Computed values

Calculations on TlInF6 [R-3, #148] with DFT-r2SCAN yield a density of states effective mass of holes mdh of 11.86 mₑ, a splitting between the top two valence bands at the VBM of 0.00 eV, a minimum VB1–VB2 splitting over states near the VBM of 0.00 eV and a depth of the highest opposite-spin valence state below the valence band maximum of 0.00 eV.